MACE-MPA-0 (machine-learned potential) predicts that Mo2CrPtN (space group P4/mmm, no. 123) has a bulk modulus of 279 GPa. PET-OMat-S (machine-learned potential) gives Mg2SbN3 (space group C2/c, no. 15) a bulk modulus of 118 GPa. LDA gives SrPb2Te3 (space group P-3m1, no. 164) a bulk modulus of 46 GPa. r²SCAN gives Ti2ZrTaW4Si4 (space group Amm2, no. 38) a bulk modulus of 223 GPa. PET-OMat-S (machine-learned potential) gives TaRhCoZn (space group F-43m, no. 216) (remark: doubtful: the cell is unstable against strain in DFT) a bulk modulus of 197 GPa. PBEsol predicts that MgHg3Se3Te (space group P3m1) has a bulk modulus of 47 GPa. MACE-MPA-0 (machine-learned potential) gives MnSn2TaO8 (space group Immm) a bulk modulus of 171 GPa. MACE-MPA-0 (machine-learned potential) gives WIr2Co (space group P4/mmm, no. 123) a bulk modulus of 336 GPa. HSE06 gives PtCuGaCd (space group F-43m, no. 216) a bulk modulus of 134 GPa. vdW-DF-C09 predicts that BaBi (space group P6_3/mmc, no. 194) has a bulk modulus of 32 GPa. SevenNet-l3i5 (machine-learned potential) gives Rh3Pd2 (space group R-3m) a bulk modulus of 205 GPa. PET-OMAD-S (machine-learned potential) predicts that Zr5WZn2 (space group I4/mmm, no. 139) (on the lattice of Ti5WZn2) has a bulk modulus of 229 GPa. GFN1-xTB (tight binding) predicts that Nb7Mo (space group P4/mmm, no. 123) has a bulk modulus of 111 GPa. rVV10 predicts that Pb2H6Zn (space group P21/c) has a bulk modulus of 17 GPa. vdW-DF3-opt2 gives Ba2ZnSeO6 (space group Fm-3m, no. 225) a bulk modulus of 125 GPa. r²SCAN gives SrAg6Si2 (space group P4/mmm) (on the lattice of CaAg6Si2) a bulk modulus of 102 GPa. r²SCAN predicts that Nb3Co4Ge4 (space group Immm, no. 71) (on the lattice of Hf3Co4Ge4) has a bulk modulus of 163 GPa. In the lab, ZnSiO3 (R-3) shows a bulk modulus of 216 GPa (ilmenite, static compression XRD). WC gives ilmenite-type zinc metasilicate (space group R-3, no. 148) a bulk modulus of 209 GPa. HSE06 predicts that SrAuGe3 (space group I4mm) has a bulk modulus of 72 GPa. r²SCAN gives CrCo3 (space group Pmmn, no. 59) (remark: doubtful) a bulk modulus of 159 GPa. PET-OMAD-S (machine-learned potential) gives Ti7Mo (space group P4/mmm, no. 123) a bulk modulus of 107 GPa. PBEsol gives Rh3Ni3Cu2Al8 (space group P4/mmm, no. 123) a bulk modulus of 175 GPa. HSE06 predicts that FePdAl2 (space group P4/mmm) has a bulk modulus of 185 GPa. PET-OMat-S (machine-learned potential) predicts that InNiF3 (space group Pm-3m, no. 221) has a bulk modulus of 79 GPa.